DFT results

## Cmc21 Bi2GeO5(100) on I4/mcm Ba3SiO5(110)
r²SCAN+rVV10 with HSE06 band edges results
valence-band offset (Bi2GeO5 minus Ba3SiO5): -0.25 eV

## P-3m1 Ge2Sb2Te5 (0001) on top of P-3m1 MgI2 (0001)
r²SCAN+rVV10 with HSE06 band edges results
valence-band offset (Ge2Sb2Te5 minus MgI2): 2.24 eV
conduction-band offset (Ge2Sb2Te5 minus MgI2): -1.57 eV

## VRh on AlSb(001)
r²SCAN with HSE06 band edges results
remark: this method failed its lab check
n-type Schottky barrier: 1.04 eV
p-type Schottky barrier: 0.53 eV

## Pnma Sr2Si(001) on Pnnm InS(100)
r²SCAN+rVV10 with HSE06 band edges results
valence-band offset (Sr2Si minus InS): 1.34 eV
conduction-band offset (Sr2Si minus InS): 0.25 eV